DFT results

When a Br atom (bonded to Ti of the surface; one of 2 alike) of reacted Br2 (split into 2 × Br (on Ti)) on clean TiN(100) (at a coverage of 0.86/nm²) is calculated with RPBE ΔSCF on r2SCAN+rVV10 geometries (remark: its lab check passed, but had no case like this; other products may be lower), the Br 3d5/2 core-level binding energy relative to EF (calibrated against one experimental peak) is 68.41 eV.

We ran HSE06 ΔSCF on r2SCAN+rVV10 geometries on a Br atom (bonded to Si of the surface; one of 2 alike) of reacted Br2 (split into 2 × Br (on Si)) on Si(100)-(2×1) with every dimer capped by one OH and one H, the OH groups aligned on one side of the row (at a coverage of 0.85/nm²) (remark: its lab check passed, but had no case like this; the surface is metastable, as it has a lower form; other products may be lower) and found that its Br 3d5/2 BE (vs. E_vac of the adsorbate-free surface, one-point calibration to experiment) is 73.98 eV.

When a Br atom (bonded to 3 Ir of the surface) of reacted TiBr4 (split into Br3Ti (on Ir and O) and Br (on Ir)) on Ir(111) with a quarter monolayer of O adsorbed at fcc hollows in a (2×2) pattern (at a coverage of 0.98/nm²) is calculated with r2SCAN ΔSCF on r2SCAN+rVV10 geometries (remark: its lab check passed, but had no case like this; other products may be lower), the Br 3d5/2 core-level binding energy relative to EF (calibrated against one experimental peak) is 68.96 eV.

We ran RPBE ΔSCF on r2SCAN+rVV10 geometries on a Br atom (in Br3Ti; bonded to Ti, and to Ni of the surface; one of 2 alike) of reacted TiBr4 (split into Br3Ti (on Ni and Si) and Br (on Si)) on clean NiSi(010) slab (Miller indices referred to the Pnma cell with b shortest) (at a coverage of 0.89/nm²) (remark: its lab check passed, but had no case like this; the thin slab distorts; the surface is metastable, as it has a lower form; other products may be lower) and found that its Br 3d5/2 core-level binding energy relative to EF (calibrated against one experimental peak) is 69.03 eV.